Computed values

A neutral Ag-on-Cu antisite defect (Ag(Cu)) in AgCu₂ in Fd3̄m (48-atom cell, Cu-rich) was studied in DFT (PBEsol), where its formation enthalpy equals 0.3 eV.

Within DFT-LDA, a neutral N interstitial in Hf2Te3 in R-3 (30-atom cell, Te-rich) (remark: doubtful: it includes the strain energy of another functional's geometry) is found to have a formation enthalpy of -1.8 eV.

Within HSE06+D3(BJ), the neutral H interstitial (Hᵢ) in Pt₄SSe₇ in P3m1 (36-atom cell, from the pure elements) (remark: doubtful: it includes the strain energy of another functional's geometry) is found to have a formation enthalpy of 0.7 eV.

A neutral Rh vacancy defect (Vac(Rh)) (8-fold site) in Hf₃Rh₄In in R3̄m (32-atom cell, from the pure elements) was studied in OFR2 (remark: doubtful: it includes the strain energy of another functional's geometry), where its formation enthalpy equals 1.5 eV.

A neutral Nb-on-Ti antisite defect (Nb(Ti)) in TiTa₂Nb₅ in I4/mmm (32-atom cell, from the pure elements) was studied in HSE06 hybrid DFT (remark: doubtful: it includes the strain energy of another functional's geometry), where its formation enthalpy equals -0.4 eV.

Within DFT (PBEsol), a neutral Pt vacancy defect (Vac(Pt)) in YPt₂Zn in P4/mmm (32-atom cell, from the pure elements) is found to have a formation enthalpy of 1.7 eV.

A neutral Rh vacancy defect (Vac(Rh)) in CaRh₃Ga₂ in P6/mmm (36-atom cell, from the pure elements) was studied in DFT-LDA (remark: doubtful: it includes the strain energy of another functional's geometry), where its formation enthalpy equals 1.3 eV.

A neutral Sc vacancy defect (Vac(Sc)) (site 2 of 3) in Sc₅Sb₄Bi in Immm (30-atom cell, from the pure elements) was studied in DFT-LDA (remark: doubtful: it includes the strain energy of another functional's geometry), where its formation enthalpy equals 4.0 eV.

Within DFT (PBEsol), a neutral Mo vacancy defect (Vac(Mo)) (14-fold site) in dimolybdenum nitride in Pmmn (24-atom cell, N-rich) is found to have a formation enthalpy of 2.6 eV.

Within r²SCAN+rVV10, a neutral Zr vacancy defect (Vac(Zr)) (next to 4 P) in Zr₄GeP₂ in P2₁/m (28-atom cell, from the pure elements) is found to have a formation enthalpy of 3.4 eV.

Within HSE06 hybrid DFT, a neutral Cu vacancy (site 1 of 2) in Pt3Cu4 in R3 (28-atom cell, Pt-rich) (remark: doubtful: it includes the strain energy of another functional's geometry) is found to have a formation enthalpy of 1.2 eV.

Within HSE06 hybrid DFT, the neutral H interstitial (Hᵢ) in In₃Ga₄AlAs₈ in Amm2 (32-atom cell, from the pure elements) (remark: doubtful: it includes the strain energy of another functional's geometry) is found to have a formation enthalpy of 1.9 eV.

A neutral Pb vacancy in PbCd2Te3 in Pmn21 (24-atom cell, from the pure elements) was studied in SevenNet-l3i5+D3(BJ) (machine-learned potential), where its formation enthalpy equals 1.1 eV.

A neutral Ir-on-Pu antisite defect (Ir(Pu)) in PuIr₂ in Fd3̄m (24-atom cell, Pu-rich) was studied in PET-OMat-S (machine-learned potential), where its formation enthalpy equals 4.9 eV.

Within DFT (PBEsol), a neutral Se vacancy defect (Vac(Se)) (site 3 of 3) in Cd₇Se₅Te₂ in I4̄m2 (28-atom cell, from the pure elements) is found to have a formation enthalpy of 2.4 eV.

Within DFT-LDA, a neutral Ag vacancy in Au4Ag4Sn in I4/mmm (27-atom cell, from the pure elements) (remark: doubtful: it includes the strain energy of another functional's geometry) is found to have a formation enthalpy of 1.0 eV.

Within r2SCAN meta-GGA, a neutral Co vacancy defect (Vac(Co)) (8-fold site) in Ti₂Co₄Al₃ in P3̄m1 (36-atom cell, from the pure elements) is found to have a formation enthalpy of 1.4 eV.

A neutral Nb vacancy defect (Vac(Nb)) (site 1 of 2) in K₃TaNb₂O₉ in Pm (30-atom cell, from the pure elements) was studied in DFT (PBEsol), where its formation enthalpy equals 17.4 eV.

A neutral Sc vacancy defect (Vac(Sc)) in Mg₂ScZn in F4̄3m (32-atom cell, from the pure elements) was studied in LAK (remark: doubtful: it includes the strain energy of another functional's geometry), where its formation enthalpy equals -0.3 eV.

A neutral Si vacancy defect (Vac(Si)) (next to 4 Si) in GeSi₂ in P6₃/mmc (36-atom cell, Si-rich) was studied in PET-OMat-S (machine-learned potential), where its formation enthalpy equals 3.5 eV.

Within DFT (PBEsol), a neutral Rh vacancy defect (Vac(Rh)) in KSrRhH₆ in F4̄3m (36-atom cell, from the pure elements) is found to have a formation enthalpy of 4.4 eV.

A neutral O vacancy defect (Vac(O)) (site 1 of 2) in LiRuO₃ in C2/m (30-atom cell, from the pure elements) was studied in MACE-MPA-0 (machine-learned potential), where its formation enthalpy equals 1.7 eV.

A neutral Ag vacancy defect (Vac(Ag)) in AgGaGeSe₄ in I4̄ (56-atom cell, from the pure elements) was studied in HSE06 hybrid DFT (remark: doubtful: it includes the strain energy of another functional's geometry), where its formation enthalpy equals 1.8 eV.

A neutral Ti self-interstitial (Tiᵢ) in Ba₂TiNbO₆ in Fm3̄m (40-atom cell, from the pure elements) was studied in r2SCAN meta-GGA, where its formation enthalpy equals 5.4 eV.